Simulation summary

4H-SiC [P63mc], P on C's site next to interstitial O, 4H polytype, charge 0, spin 1/2, on the quasi-cubic site of C, about C1 symmetry by DD-PBE0 on HSE06 geometries (remark: this charge is never the stable one; probably depends on the cell's size; sensitive to the k-mesh) -> total carbon spin population 0.28 electrons, total oxygen spin population 0.02 electrons, total phosphorus spin population 0.06 electrons, total silicon spin population 0.65 electrons
cubic C [#227], Ir(C), charge 0, spin 1/2, about C3v symmetry by r2SCAN on HSE06 geometries -> total carbon spin population 0.72 electrons, total iridium spin population 0.28 electrons